Calculated properties

At the HSE06-D3(BJ)//r²SCAN+rVV10 level, the reaction [C8H17O3P]H* + MoO2Cl2 → [C8H17O3P]MoO2Cl* + HCl at a full inhibitor layer of octylphosphonic acid (bound by OctPO3H2 + OH* → PC8H18O3* + H2O; 4.1 per nm²) on amorphous SiO$_2$ surface with an OH density of 4.1 nm⁻² (surface cell area 1.45 nm²) (remark: not checked against measurements; a chelated product may be lower; one patch of a glass that a learned potential made; the slab has a lower form) shows an adsorbed-product state energy with respect to the isolated reactants of 0.15 eV.
According to ωB97M-V//r²SCAN+rVV10, H2 adsorbed on amorphous HfO2 with 6.7 OH per nm², carrying the product of Ru(chd)(CO)3 → Ru(chd)(CO)2* + CO (1.19 nm² cell) (remark: not checked against measurements; one patch of a glass that a learned potential made) has an adsorption energy of the intact molecule, negative when bound of -0.11 eV.
According to transition-state theory on rev-vdW-DF2//r²SCAN+rVV10, the reaction Ta(NtBu)(NMe2)3 → C10H26N4Ta* + H* (by C-H scission; Ta(NtBu)(NMe2)3 = (tert-butylimido)tris(dimethylamido)tantalum) at a full inhibitor layer of butanethiol (bound by BuSH → C4H9S* + ½ H2; 5.7 per nm²) on clean Ru(0001) (10 Pa gas pressure, 1.57 nm² cell) (remark: not checked against measurements; a surface atom is drawn up, over an unknown barrier; from a constrained structure, not a true saddle; the final products' energy is unknown; with estimated vibrations) has a log10 of the site-normalised net rate (s⁻¹) at 150 °C, parallel reactions not considered of -65.2, a log10 of the site-normalised net rate (s⁻¹) at 250 °C, parallel reactions not considered of -54.1 and a log10 of the site-normalised net rate (s⁻¹) at 350 °C, parallel reactions not considered of -46.6.
According to transition-state theory on r²SCAN+rVV10, the reaction Si(OH)(OtBu)3 → Si(OtBu)3* + OH* (Si(OH)(OtBu)3 = tris(tert-butoxy)(hydroxy)silane) at a full inhibitor layer of (dimethylamino)trimethylsilane (bound by SiMe3(NMe2) → SiC5H14N* + ½ H2; 2.0 per nm²) on clean W(110) (10 Pa gas pressure, 1.48 nm² cell) (remark: not checked against measurements; a product has no bond to the surface, and might desorb; an unconfirmed saddle; its electronic state is in doubt; other bonds change too; with estimated vibrations) has a log10 of the site-normalised net rate (s⁻¹) at 150 °C, parallel reactions not considered of -33.0, a log10 of the site-normalised net rate (s⁻¹) at 250 °C, parallel reactions not considered of -27.6 and a log10 of the site-normalised net rate (s⁻¹) at 350 °C, parallel reactions not considered of -23.8.
At the transition-state theory on r²SCAN+rVV10 level, the reaction HfCp(OMe)3 → Hf(OMe)3* + C5H5* (HfCp(OMe)3 = (cyclopentadienyl)trimethoxohafnium) at a full inhibitor layer of aniline (bound by aniline → C6H6N* + ½ H2; 5.4 per nm²), less one molecule per cell, on bare Cu(111) (1.48 nm² cell, gas at 10 Pa) (remark: not checked against measurements; from a constrained structure, not a true saddle; the top may be a constrained point on the way into the layer; with estimated vibrations) shows an Arrhenius activation energy referenced to the adsorbed state at 250 °C of 1.75 eV, a lg(A/s⁻¹) for the forward reaction of the adsorbed reactant, T = 250 °C of 10.9, a log10 of the rate constant from the adsorbed state in s⁻¹ at 250 °C of -6.0, a log10(k$_{rev}$/s⁻¹) at 250 °C of 4.0 and a log10 of the site-normalised forward rate (s⁻¹) at 250 °C, reverse step neglected of -15.3.
At the transition-state theory on r²SCAN+rVV10 level, the reaction Si2Cl6 → SiCl3* + SiCl3* at a full inhibitor layer of butanethiol (bound by BuSH → C4H9S* + ½ H2; 5.6 per nm²) on clean TiN(100) (10 Pa gas pressure, 1.78 nm² cell) (remark: not checked against measurements; from a constrained structure, not a true saddle; the final products' energy is unknown; the inhibitors move aside, over an unknown barrier; the reference layer relaxed to a lower form; with estimated vibrations) shows a log10 of the site-normalised net rate (s⁻¹) at 250 °C, parallel reactions not considered of -58.7, a log10 of the site-normalised net rate (s⁻¹) at 400 °C, parallel reactions not considered of -45.9 and a log10 of the site-normalised net rate (s⁻¹) at 550 °C, parallel reactions not considered of -37.7.